Calculations on gaseous Pt(CO)3(py)⁺ (doublet, cation of: tricarbonyl(pyridine)platinum) with ωB97X-D3(BJ) yield a zero-point energy correction of 3.135 eV.
Calculations on gaseous ScH(NMe2)2⁻ (doublet, anion of: bis(dimethylamido)hydridoscandium) with ωB97X-D3(BJ) yield a zero-point energy correction of 4.508 eV.
With ωB97X-D3(BJ), we obtain for gaseous Te(NH2)(NHtBu)⁻ (doublet, anion of: amido(tert-butylamido)tellurium) a zero-point energy correction of 4.390 eV.
With ωB97X-D3(BJ), we obtain for gaseous Co(CO)2(NO)(NMe3) (name: dicarbonyl(nitrosyl)(trimethylamine)cobalt) a zero-point energy correction of 4.006 eV.
With ωB97X-D3(BJ), we obtain for gaseous Fe(acac)3⁻ (quintet, anion of: tris(acetylacetonato)iron) a zero-point energy correction of 9.152 eV.